Simulation summary

Within r2SCAN, an O vacancy near the interface of amorphous HfO2 on amorphous In2O3 (2.4 Å into the amorphous In2O3 from interface 1) (remark: one site in one model; shallow levels aren't counted; a lower structure may be missing) is found to have an only stable charge state within the gap of amorphous In2O3 of 2 e.